Computed values

We ran r²SCAN with HSE06 band edges on Sn vacancy in Ca2Sn (Pnma) (in the growth that favours it most) (remark: further charges may be stable) and found that its defect formation energy with E_F halfway between the VBM and CBM is 0.66 eV. When substitutional cobalt on the magnesium site in Mg2OSe (Pmmn, No. 59) (site at 0.25 0.25 0.17, multiplicity 2, Wyckoff letter a) is calculated with r²SCAN with HSE06 band edges, the luminescence band width at 300 K for capture of a hole by the defect with charge -1 is 0.40 eV.